DFT results

Al1 Cu1 Hg2 Te4 [Pmn2$_{1}$] was studied in HSE06+D3, where its magnetic moment equals 0.00 Bohr magnetons per atom. Within DFT (r2SCAN), LiPbF3 [R3c] is found to have a magnetic moment of 0.00 Bohr magnetons per atom. Ba1 Ga3 Ir1 [Imma] was studied in DFT (r2SCAN), where its magnetic moment equals 0.00 Bohr magnetons per atom. weberite-type calcium pyroantimonate was studied in DFT (r2SCAN), where its magnetic moment equals 0.00 Bohr magnetons per atom. Within DFT (r2SCAN), CuGeAsS [I212121] is found to have a magnetic moment of 0.00 Bohr magnetons per atom. C1 O32 S7 Te8 [P1] was studied in hybrid DFT (HSE06), where its magnetic moment equals 0.00 Bohr magnetons per atom. Within DFT (r2SCAN), Ba1 La1 O6 Ru1 Zn1 [P1] is found to have a magnetic moment of 0.00 Bohr magnetons per atom. Sc2 Se1 Te1 [R-3m] was studied in DFT (r2SCAN), where its magnetic moment equals 0.00 Bohr magnetons per atom. In12 La2 Pt7 [P-6] was studied in DFT (r2SCAN), where its magnetic moment equals 0.00 Bohr magnetons per atom. As8 Ge15 P24 Ti1 Zn16 [P1] was studied in r2SCANh, where its magnetic moment equals 0.00 Bohr magnetons per atom. Cu3 P12 Si8 V1 [P1] was studied in DFT (r2SCAN), where its magnetic moment equals 0.00 Bohr magnetons per atom. Pt2 Te3 [R-3m] was studied in r2SCAN+D4, where its magnetic moment equals 0.00 Bohr magnetons per atom.